Calculated properties

amorphous SiO2 with 4.1 OH per nm², surface O atom (bonded to Si, and to Si of the adsorbate; 0.3 Å below the adsorbate-free surface's top heavy atom; one of 2 alike) beside the adsorbed product of the step O-H* + O-Si(nPr)(OMe)2* → (O)2Si(nPr)(OMe)* + MeOH (earlier: Si(nPr)(OMe)3 binds at O-H and loses OMe as MeOH), coverage 0.69 per nm² by r²SCAN on r²SCAN+rVV10 geometries (remark: one small patch, and a learned potential made the glass; the surface is metastable, as it has a lower form; the product may have lower forms) → ground-state Bader charge of O -1.61 e, Q_Bader of O (final state, incl. core-hole charge) -0.90 e, range of initial-state O 1s core-level shifts among like atoms (max − min) 0.22 eV
hydroxylated α-Al2O3(0001) (15.3 bridging OH/nm²), surface O atom (bonded to 2 Al, and to C of the adsorbate; accepting an H bond from O; level with the adsorbate-free surface's top heavy atom) beside reacted CH2 (turned into CH3 (with H from the slab, on O)), surface concentration Γ = 0.73 nm⁻² by r²SCAN on r²SCAN+rVV10 geometries (remark: other products may be lower) → ground-state Bader charge of O -1.39 e, Q_Bader of O (final state, incl. core-hole charge) -0.80 e
monoclinic HfO2, Ir_Hf, charge state -1 by DFT (r2SCAN) → q_Bader(O) averaged over 2 atoms 2.0 Å from the defect center -1.17 e, Bader charge of one O atom 2.1 Å from the defect center (lower value of the 2 types at that distance) -1.25 e, O QTAIM charge (single atom, 2.1 Å from the defect centre, higher-valued of 2 site types there) -1.19 e, q_Bader(O) averaged over 2 atoms 2.2 Å from the defect center -1.27 e, Bader charge of one O atom 2.9 Å from the defect center -1.29 e, Bader charge of one Hf atom 3.1 Å from the defect center 2.64 e